Calculated properties

Within r2SCAN, cubic PtGeTe (P2₁3) is found to have a B0 of 121 GPa.
Within linear response in r²SCAN, Ca3IrSi3 (Cmcm) is found to have an electron-phonon coupling parameter λel-ph of 0.35.